Calculated properties

TASK run on interstitial H near the interface of SiO2 on relaxed Si0.25Ge0.75(001), Si0.25Ge0.75, 0.4 Å from interface 1, bonding to Si: 2 at charge +1, 1 at charge -1 (remark: one site in one model; its rebonding leaves an atom further out short of a bond; the same calculation in HSE06 missed its lab check) finished: transition level above valence band of Si0.25Ge0.75 (+1/-1) = 0.31 eV